Computed values

HSE06+D3(BJ) run on monoclinic SnZr2S6 in No. 12 finished: bulk modulus K = 44 GPa
r2SCAN run on trigonal FeHf5S6 in No. 162 (remark: not the ground state) finished: magnetization M = 0.35 Bohr magnetons per atom
SOGGA run on rhombohedral Al8Ta3Y in No. 160, fixed YZr3Al8 cell finished: density of states within about 0.4 eV of the Fermi energy = 0.512 states/eV per atom
r2SCAN run on cubic ZnV6Sb in No. 200 finished: E_form = -0.09 eV atom⁻¹
PBEsol run on tetragonal Li2K2SSe in No. 99 finished: lowest ω_opt(Γ) (< 0 if imaginary) = 99.79 cm^-1, lattice thermal conductivity at 300 K, averaged over x, y and z = 2.656 W m⁻¹ K⁻¹, 300 K lattice thermal conductivity (LTC) transverse to the c axis = 3.196 W m⁻¹ K⁻¹, lattice contribution to the c-axis thermal conductivity at 300 K = 1.578 W m⁻¹ K⁻¹, average lattice thermal conductivity of the isotopically pure crystal at 300 K = 2.709 W m⁻¹ K⁻¹
r2SCAN+D3(BJ) run on monoclinic ordered GeS0.5Se1.5 in No. 8 finished: shortest bond length from Ge to its first coordination sphere = 2.239 Å, distance from Ge to its farthest first-shell neighbor = 2.366 Å
MACE-MPA-0 (machine-learned potential) run on K3TeO4Cl in P-43m finished: volume = 24.0 Å^3/atom
r2SCAN run on Rb2PbF2Cl2 in I4/mmm finished: electron effective mass m* = 0.60 m0
r2SCAN run on monoclinic Ga3InAsSb3 in No. 8, pressure: 6 GPa finished: cell length a = 6.102 Å, unit cell dimension b = 5.346 Å, unit cell dimension c = 10.54 Å, mass per unit volume = 7.388 g cm⁻³, average nearest-neighbor distance = 2.708 Å, shortest bond length from Ga to its first coordination sphere = 2.593 Å
AK13 run on trigonal Ga2SrGe2O8 in No. 147 finished: electron effective mass m* = 0.59 m0
r2SCAN+rVV10+SOC run on trigonal Pt2Sn3S8Se2 in No. 156, -1% strain applied along the [11-20] axis finished: volume = 21.9 Å^3/atom
LDA run on cubic PdTa3 in No. 223 finished: density of states within about 0.2 eV of the Fermi energy = 1.041 states/eV per atom
PET-OMat-S (machine-learned potential) run on orthorhombic SnGaAg in No. 69 (remark: without LO-TO splitting) finished: maximum zone-center phonon frequency (no LO-TO splitting) = 169 cm^-1
HISS run on chalcopyrite InCuTe2, -2% strain applied along the [100] axis finished: theoretical minimum vertical band gap = 1.424 eV, strain energy = 1.483 meV per atom, uniaxial stress σ (positive in tension) = -0.769 GPa [measured: unstrained InCuTe2 (chalcopyrite, I-42d): band gap 0.95 eV (298 K)]
PET-MAD-S 1.6+D3(BJ) (machine-learned potential) run on trigonal LuYCs2S4 in No. 164 finished: bulk modulus K = 48 GPa
AM05 run on orthorhombic Cr2MgO5 in No. 63 finished: magnetization M = 0.50 Bohr magnetons per atom
RPA@r2SCAN run on orthorhombic Cu2Ir2WMo3 in No. 21 finished: enthalpy of mixing ΔH_mix from the I4/mmm end members W2IrCu and Mo2IrCu = -3.290 meV per atom
PET-OMAD-S (machine-learned potential) run on chalcopyrite CdSiAs2 finished: volume = 23.7 Å^3/atom
PBEsol run on tetragonal AuZr2As4 in No. 115, fixed Zr2CuAs4 cell finished: lowest ω_opt(Γ) (< 0 if imaginary) = 68.60 cm^-1
r2SCAN run on MoNi5 in Cmmm, at 4 GPa finished: density of states within about 0.2 eV of the Fermi energy = 0.861 states/eV per atom
r2SCAN run on In3P2N in Imm2 finished: E_form = -0.19 eV atom⁻¹
rVV10 run on hexagonal ordered BCl1.5I1.5 in No. 174 (remark: without LO-TO splitting) finished: maximum zone-center phonon frequency (no LO-TO splitting) = 883 cm^-1
r2SCAN+rVV10 run on hexagonal Co2Si in No. 189 finished: magnetization M = 0.68 Bohr magnetons per atom
HSE06 run on tetragonal ordered Ta2.5Nb0.5Si2 in No. 83 finished: density of states within about 0.4 eV of the Fermi energy = 0.420 states/eV per atom, maximum zone-centre phonon frequency ω_max of the modelled cell = 482.1 cm^-1, enthalpy of mixing ΔH_mix from the P4/mbm end members Nb3Si2 and Ta3Si2 = 7.075 meV per atom
r2SCAN run on rhombohedral Ba4N2ClI in No. 166 finished: lowest ω_opt(Γ) (< 0 if imaginary) = 29.71 cm^-1, lattice thermal conductivity at 300 K, averaged over x, y and z = 1.101 W m⁻¹ K⁻¹, 300 K lattice thermal conductivity (LTC) transverse to the c axis = 1.313 W m⁻¹ K⁻¹, lattice contribution to the c-axis thermal conductivity at 300 K = 0.677 W m⁻¹ K⁻¹, average lattice thermal conductivity of the isotopically pure crystal at 300 K = 1.102 W m⁻¹ K⁻¹
r2SCAN run on hexagonal ZnHf2N in No. 194, pressure: 6 GPa finished: volume = 15.0 Å^3/atom
PET-OMAD-S (machine-learned potential) run on cubic InCa3O in No. 221 finished: lowest ω_opt(Γ) (< 0 if imaginary) = 118.2 cm^-1
SevenNet-0+D3(BJ) (machine-learned potential) run on trigonal SnZr2S5Se in No. 156 finished: lowest ω_opt(Γ) (< 0 if imaginary) = 27.16 cm^-1
r2SCAN run on Cu2InGaO4 in C2/m finished: electron effective mass m* = 0.47 m0
HSE06 run on MgBeSi2As4 in I-4 finished: electron effective mass m* = 0.36 m0
HSE06 run on monoclinic LaAcK2Te4 in No. 10 (remark: doubtful: it includes the strain energy of another functional's geometry) finished: E_form = -1.71 eV atom⁻¹
GLLB-SC run on wurtzite AlAs in No. 186, -2.4% strain applied along the [0001] axis finished: theoretical minimum vertical band gap = 2.823 eV [measured: unstrained AlAs (cubic, F-43m): smallest direct gap 2.95 eV]